Computed values

Pt4Cu3Al (C2/m) / vdW-DF3-opt1 (remark: doubtful: it includes the strain energy of another functional's geometry) / formation energy from the elements: -0.4 eV per atom
Y3ScPt4Ag4 (Cm, monoclinic) / BEEF-vdW (remark: doubtful: it includes the strain energy of another functional's geometry) / formation energy from the elements: -0.8 eV per atom
HfNbV2C4 (R3m) / PET-OMAD-S (machine-learned potential) / formation energy from the elements: -0.6 eV per atom
Cs4Au4I7Br5 (Cmm2, orthorhombic) / PBEsol / formation energy from the elements: -1.0 eV per atom